DFT results

BEEF-vdW predicts that Ta3Cr5 [P4/mmm] has a formation energy of 0.01 eV atom⁻¹.
DFT (PBEsol) predicts that Mg4Zn3O7 [R-3m] (R-3m-ordered, unlike-pair fraction 14%) has a formation energy of -2.21 eV atom⁻¹.
AM05 gives TiCu5Au4 [C2/m] (remark: doubtful: it includes the strain energy of another functional's geometry) a formation energy of -0.10 eV atom⁻¹.
HSE06 hybrid DFT predicts that WPt4Ag3 [I4/mmm] has a formation energy of -0.04 eV atom⁻¹.